Simulation summary

At the DFT (r2SCAN) level, TiCoGe (P-62m, hexagonal) shows a magnetic moment of 0.19 Bohr magnetons per atom.
According to DFT (PBE), the (110) PdFe3 surface (Fm-3m, cubic) (4.1 Å thick film) has a magnetic moment of 2.27 Bohr magnetons per atom.
At the DFT (PBEsol) level, MnFeCo2 (P4/mmm, tetragonal) shows a magnetic moment of 2.21 Bohr magnetons per atom.
According to DFT (PBE), the (10-11) Ni2Cu3 surface (R-3m, rhombohedral) (8.7 Å thick film) has a magnetic moment of 0.13 Bohr magnetons per atom.
At the DFT-LDA level, Fe2Co3Ga (P4/mmm) shows a magnetic moment of 1.63 Bohr magnetons per atom.
According to DFT-LDA, a two-dimensional crystal of FeNi3S4 has a magnetic moment of 0.11 Bohr magnetons per atom.
At the DFT (r2SCAN) level, the (110) Fe4Ni surface (I4/m, tetragonal) (4.4 Å thick film) shows a magnetic moment of 2.60 Bohr magnetons per atom.
At the DFT (PBEsol) level, the (110) surface of Co (Fm-3m) (8.6 Å film) shows a magnetic moment of 1.68 Bohr magnetons per atom.
At the DFT (PBE) level, FeNi5Ga2N2 (I4/mmm) shows a magnetic moment of 0.21 Bohr magnetons per atom.
According to DFT (PBE), a (110) film of Fe3Al (about 8 Å thick, with Li for the outermost Fe) has a magnetic moment of 0.79 Bohr magnetons per atom.
According to revPBE, a two-dimensional crystal of Ge2CrWTe6 has a magnetic moment of 0.52 Bohr magnetons per atom.
At the DFT (PBE) level, the (11-20) FePtNi2 surface (P-6m2, hexagonal) (3.9 Å thick film) shows a magnetic moment of 1.21 Bohr magnetons per atom.
According to HSE03, a two-dimensional crystal of NiClI (R3m, rhombohedral) (1-layer slab) has a magnetic moment of 0.67 Bohr magnetons per atom.
According to DFT (PBEsol), the (11-20) TaCo2Cu surface (P3m1, trigonal) (8.0 Å thick film) has a magnetic moment of 0.59 Bohr magnetons per atom.
At the WC level, the (0001) Fe3Ni2 surface (R-3m, rhombohedral) (8.1 Å thick film) shows a magnetic moment of 2.01 Bohr magnetons per atom.
At the WC level, the (111) L12 Fe3Pt surface (Pm-3m, cubic) (8.5 Å thick film) shows a magnetic moment of 2.10 Bohr magnetons per atom.
According to DFT (PBE), the (11-20) surface of FePd (R-3m) (5.3 Å film) has a magnetic moment of 1.66 Bohr magnetons per atom.
At the DFT-LDA level, the (110) Heusler MnNi2Al surface (4.0 Å thick film) shows a magnetic moment of 1.07 Bohr magnetons per atom.
According to DFT-LDA, the (10-10) B35 FeGe surface (15.6 Å thick film) has a magnetic moment of 0.55 Bohr magnetons per atom.
According to DFT (PBE), the (0001) surface of Pr2O3 (P-3m1) (5.9 Å film) has a magnetic moment of 0.80 Bohr magnetons per atom.
According to DFT (PBEsol), CoZnOS (P3m1) has a magnetic moment of 0.75 Bohr magnetons per atom.
According to WC, BeFeCo2 (Fm-3m, cubic) has a magnetic moment of 1.07 Bohr magnetons per atom.
According to rSCAN, TiNbFe4 (P63mc, hexagonal) (remark: doubtful) has a magnetic moment of 1.00 Bohr magnetons per atom.
At the vdW-DF-C09 level, the (100) FeAlF5 surface (Immm, orthorhombic) (3.6 Å thick film) shows a magnetic moment of 0.57 Bohr magnetons per atom.